Computed values

PBEsol predicts that a neutral oxygen self-interstitial in orthorhombic VGa₂O₄ (Imma, no. 74) (vs. pure elements, 28 atoms/cell) (remark: doubtful: this method may have relaxed the cell to another structure than the given one) has a ΔEf of -1.26 eV.